Simulation summary

compound, space group, system, method, remark, result
baddeleyite (ZrO2), -, "Rh-on-Zr substitution (Rh_Zr), charge +1, spin 1, about C1 symmetry, nucleus: O with 1 Rh at 1.91 Å and 2 Zr at 2.13 to 2.14 Å, 1.91 Å from the atom with the most spin, mean of 2 alike", DD-PBE0 on HSE06 geometries, -, isotropic ¹⁷O HFCC -5.32 MHz; ¹⁷O anisotropic HFCC A_aniso (A∥ = A_iso + 2A_aniso) -8.98 MHz; ¹⁷O NQCC -6.50 MHz; ∫(ρ↑ − ρ↓) dV over the atom's Voronoi cell 0.090 electrons
corundum (Al2O3), -, "Ag interstitial (Ag_i), charge 0, spin 1/2, about C3 symmetry, nucleus: O with 4 Al at 1.86 to 1.99 Å, 3.39 Å from the atom with the most spin, mean of 3 alike", DD-PBE0 on HSE06 geometries, this charge is never the stable one, isotropic ¹⁷O HFCC -6.24 MHz; ¹⁷O anisotropic HFCC A_aniso (A∥ = A_iso + 2A_aniso) -0.61 MHz; ¹⁷O NQCC 2.44 MHz; ∫(ρ↑ − ρ↓) dV over the atom's Voronoi cell 0.006 electrons
monoclinic HfO2, P21/c, "La on Hf's site next to Zr on Hf's site, charge +2, spin 3/2, about C1 symmetry, nucleus: O with 1 Zr at 2.10 Å, 2 Hf at 2.10 to 2.24 Å and 1 O at 2.31 Å, 8.02 Å from the atom with the most spin", PBEsol on HSE06 geometries, -, isotropic ¹⁷O HFCC -9.81 MHz; ¹⁷O anisotropic HFCC A_aniso (A∥ = A_iso + 2A_aniso) -18.4 MHz; ¹⁷O NQCC -5.47 MHz; ∫(ρ↑ − ρ↓) dV over the atom's Voronoi cell 0.366 electrons
ordered Hf0.5Zr0.5O2, No. 7, "Si–O complex (Si_Hf–O_i), polar orthorhombic phase, Hf and Zr in alternate (001) planes, charge +1, spin 1/2, about C1 symmetry, nucleus: O with 1 O at 1.31 Å and 1 Si at 1.83 Å, part of the defect and with the most spin", HSE, this charge is never the stable one, isotropic ¹⁷O HFCC -53.0 MHz; ¹⁷O anisotropic HFCC A_aniso (A∥ = A_iso + 2A_aniso) -101 MHz; ¹⁷O NQCC 12.9 MHz; asymmetry parameter of the electric-field-gradient (EFG) tensor 0.88; ∫(ρ↑ − ρ↓) dV over the atom's Voronoi cell 0.563 electrons; s-orbital spin population in the atom's PAW sphere 0.010 electrons
MgO, Fm-3m, "Al on Mg's site next to Ti on Mg's site, charge 0, spin 3/2, about C2v symmetry, nucleus: O with 5 Mg at 2.00 to 2.10 Å and 1 Ti at 2.23 Å, 2.23 Å from the atom with the most spin, mean of 2 alike, the lower in isotropic coupling's size of 2 such", HSE, -, isotropic ¹⁷O HFCC -1.66 MHz; ¹⁷O anisotropic HFCC A_aniso (A∥ = A_iso + 2A_aniso) 1.23 MHz; ¹⁷O NQCC -0.12 MHz; ∫(ρ↑ − ρ↓) dV over the atom's Voronoi cell 0.070 electrons; local p-channel spin population (PAW-sphere projection) 0.014 electrons
β-Ga2O3, -, "K-on-Ga substitution (K_Ga), charge +1, spin 3/2, on the Ga site with 4 O at a mean 1.84 Å, about C1 symmetry, nucleus: O with 3 Ga at 1.86 to 1.99 Å, 5.31 Å from the atom with the most spin", PBEsol on HSE06 geometries, "a lower, rearranged state exists", isotropic ¹⁷O HFCC -9.14 MHz; ¹⁷O anisotropic HFCC A_aniso (A∥ = A_iso + 2A_aniso) -17.6 MHz; ¹⁷O NQCC 2.51 MHz; ∫(ρ↑ − ρ↓) dV over the atom's Voronoi cell 0.334 electrons